Simulation summary

crystal, symmetry, system, method, remark, result
gas-phase protolysis TaH3Cp2 + HCOOH → TaH3(HCOO)Cp + CpH, -, -, r2SCAN-D4//ωB97X-D3(BJ), the same calculation in ωB97M-V missed its lab check on transition metals' reaction enthalpies, enthalpy of reaction at 298 K 71.3 kJ mol⁻¹
reaction CoCp(CO)2* → Co(cyclo[CCHCHCHCH])(CO)2* + H* on Co/Si-terminated CoSi(100) precovered with 14.1 Si per nm², -, 1.56 nm² of surface per periodic cell, harmonic transition-state theory on r2SCAN+rVV10//rev-vdW-DF2, "the same calculation in rev-vdW-DF2 missed its lab check on clean surfaces' barriers; the surface itself rearranges; the barrier may be too high, as the path starts above the reactants' lowest state; the slab's lower magnetic state isn't used; may be too fast, as any rise to the separated fragments isn't counted", log10 of the forward rate constant in s⁻¹ at 200 °C 0.0; log10 of the forward rate constant in s⁻¹ at 300 °C 2.5; log10 of the forward rate constant in s⁻¹ at 400 °C 4.3
"hydroxylated bixbyite Y2O3(111), with 3.1 bridging OH per nm²", -, "surface Y atom (bonded to 5 O, and to O of the adsorbate; 1.2 Å below the adsorbate-free surface's top heavy atom) beside the adsorbed product of the step OH* + CF3COOH → O2CCF3* + H2O, coverage 0.52 per nm²", r2SCAN on r2SCAN+rVV10 geometries, the product may have lower forms, "Bader charge on Y in the ground state 2.22 e; Y Bader charge (core-hole state, incl. hole charge) 2.53 e"
the gas-phase ligand exchange ScBr3 + SiCl4 → ScBr2Cl + SiBrCl3, -, -, PBE0-D3(BJ)//ωB97X-D3(BJ), not checked against measurements, singlet TS enthalpy relative to isolated reactants (T = 298 K) 34.9 kJ mol⁻¹
α-cristobalite SiO2(101) slab with 4.9 single Si–OH groups per square nanometer of surface, -, "reaction O-GeCl3* + NH3 → O-GeCl2(NH2)* + HCl (co-reactant's ligand exchange; following O-H* + GeCl4 → O-GeCl3* + HCl; the grafted Ge is bonded to one O of the surface), calculated in a cell of 1.63 square nanometers", transition-state theory on HSE06-D3(BJ)//r2SCAN+rVV10, r2SCAN+rVV10 missed its lab check on barriers; the products lie above the transition state, log10(r/s⁻¹) per free site from the gas at 1 Torr and 100 °C 3.7; log10(r/s⁻¹) per free site from the gas at 1 Torr and 200 °C 3.2; log10(r/s⁻¹) per free site from the gas at 1 Torr and 300 °C 2.8; log10(r/s⁻¹) per free site from the gas at 1 Torr and 400 °C 2.6; log10 of the rate constant (s⁻¹) for reaction from the adsorbed state at 100 °C 5.3; log10 of the rate constant (s⁻¹) for reaction from the adsorbed state at 200 °C 6.8
"Al at the Σ3 symmetric tilt GB (coherent twin, plane (112), axis [1-10]) in bcc W", -, "W-site substitution, solute areal density 8.13 nm⁻²", r2SCAN + Landauer transport, this method missed its lab check on pure metals' clean boundaries; may not be converged, change in specific resistance relative to the clean grain boundary 0.799 fΩ m²; RA product 1.79 fΩ m²; average probability of electron reflection 60.1 %; ballistic Landauer conductance per unit area 0.3347 ×10¹⁵ S/m²
molybdenum vacancy close to the a-HfO2/ML-MoS2 interface, -, "3.1 Å into monolayer MoS2 from interface 2, site bonded to 6 S", HSE06+D3(BJ), one site in one model; the carrier is trapped on other atoms nearby; not converged with the cell's size; a broken-symmetry spin state; this method missed its lab check, effective U for charge state +2 0.19 eV; effective U for charge state +1 0.45 eV
wurtzite AlN, P63mc, "Mg on Al's site next to Ti on Al's site, charge -1, spin 1/2, about Cs symmetry, nucleus: Al with 4 N at 1.85 to 1.90 Å, 3.18 Å from the atom with the most spin, mean of 2 alike", hybrid DFT (HSE06), the isotropic part lacks core polarization, ²⁷Al principal hyperfine constant A_ii (smallest in magnitude) 10.1 MHz; ²⁷Al principal hyperfine constant A_ii (middle in magnitude) 10.9 MHz; ²⁷Al principal hyperfine constant A_ii (largest in magnitude) 13.4 MHz
uncoated rutile-phase SnO2(110), -, "ordered monolayer of the sulfonic acid C12H26O3S (R-SO3H → RSO3* + H*, R = dodecyl, H* on a surface anion), 1-molecule cell, 2.33 molecules/nm²", rev-vdW-DF2, this kind of calculation missed its lab check; sensitive to the slab's thickness, "molecular layer thickness, taken as the vertical distance from the uncoated surface's top atom to the layer's top atom, H not counted 8.4 Å"
gas-phase ligand exchange Ni(dmap)2 + SiH(CH3)3 → NiH(dmap) + Si(CH3)3(OCH(CH2N(CH3)2)(CH3)), -, dmap: 1-dimethylamino-2-propoxide, ωB97M-V//ωB97X-D3(BJ), not checked against measurements; the saddle lies below the separated products, activation enthalpy at 298 K relative to the separated reactants on the triplet surface 35.9 kJ mol⁻¹
surface reaction CH2CNHCH2_ads → CH2CNHCH_ads + H_ads on single-crystal Ni(111), -, -, harmonic transition-state theory on optB88-vdW//rev-vdW-DF2, the same calculation in rev-vdW-DF2 missed its lab check on barriers, "log10 of the forward rate constant in s⁻¹ at 200 °C 8.2; log10 of the forward rate constant in s⁻¹ at 300 °C 9.1; log10 of the forward rate constant in s⁻¹ at 400 °C 9.8; log10 k_b (s⁻¹ per site, unit coverages) at 300 °C 7.8"
single Fe adatom on Si(111) passivated by one CH3 per top-layer Si atom, -, no reaction with the surface, DFT (PBEsol), the same calculation in r2SCAN+rVV10 missed its lab check; may include a change of the surface itself; an atom lies within the surface, energy required to remove the adatom from the surface to vacuum as a free atom 4.34 eV
a shorted capacitor of polar (Pca21) Hf0.5Zr0.5O2 (001) between Ti-ended TiN(111) electrodes, -, "8 cation planes thick, ordered alloy, rock-salt TiN strained to fit the film, abrupt single-domain model, polarization counted from cubic fluorite, with 1 O removed for each outermost cation at its top interface, polarized away from the top interface", PBEsol on r2SCAN+rVV10 geometries, not checked against measurements; the film became distorted at an interface; the reference film became distorted at an interface, "ΔΦ_Bn (top interface, vs. stoichiometric interface) 0.17 eV"
bare GaAs(110), -, "band of the Ga-Cl stretch of Cl bonded to Ga (one mode per cell) at the reacting site after the step MoO2Cl2 → MoO2Cl* + Cl*, 1.4 nm² cell", r2SCAN+rVV10, the product may have lower forms, wave number (harmonic) 371 cm⁻¹
bare NiAl(110), -, "ordered monolayer of the sulfonic acid C4H10O3S (R-SO3H → RSO3* + ½ H2, R = butyl), 4.33 molecules per nm², 1 per cell", optB88-vdW on rev-vdW-DF2 geometries, not checked against measurements, energy change per molecule on reaction of the gas with the uncoated surface (negative if energy is released) -2.40 eV
NiSi, Pnma, "Ir migration by the interstitial mechanism, axes b < a < c", DFT (r2SCAN), not checked against measurements, "migration barrier E_m (∥ [010]) 3.25 eV; upper bound on the migration barrier within the (001) plane 3.57 eV; upper limit on the migration energy for diffusion in all three dimensions 3.67 eV; transition-state solution energy of Ir, highest saddle, vs. elemental bulk Ir 3.43 eV; true interstitial energy above the ground-state configuration on a host lattice site 2.17 eV; activation energy for migration as a true interstitial, with no stop on a host atom's site 1.60 eV"